Computed values

formula; space group; functional; shear modulus [GPa]; modulus of elasticity in tension [GPa]; transverse contraction ratio; theoretical density [g/cm³]; inverse volume compressibility [GPa]; universal elastic anisotropy index
YAg2Ga; P63/mmc; DFT (r2SCAN); 30.2; 81.4; 0.35; 7.65; 87.8; 0.18